With ωB97M-V//r2SCAN+rVV10, we obtain for the reaction MoO2Cl2 → MoO2Cl* + Cl* at a full inhibitor layer of butanethiol (bound by BuSH + F* → C4H9S* + HF; 4.2 per nm²), less one molecule per cell, on amorphous HfO2 with 6.7 F per nm² (1.19 nm² cell) (remark: not checked against measurements; an unconfirmed saddle; one patch of a glass that a learned potential made; the slab has a lower form) a ΔETS, inhibited minus uninhibited surface, each at its best site of 0.89 eV.

With transition-state theory on rev-vdW-DF2//r2SCAN+rVV10, we obtain for Mo(CO)6 adsorbed on clean (100) surface of TiN (1.16 nm² cell) (remark: not checked against measurements) an activation energy for molecular desorption from the Arrhenius equation at 250 °C of 1.05 eV, a base-10 logarithm of the rate constant for desorption of the intact molecule in s⁻¹ at 150 °C of 7.0, a base-10 logarithm of the rate constant for desorption of the intact molecule in s⁻¹ at 250 °C of 9.4, a base-10 logarithm of the rate constant for desorption of the intact molecule in s⁻¹ at 350 °C of 11.0 and a base-10 logarithm of the rate constant for desorption of the intact molecule in s⁻¹ at 450 °C of 12.1.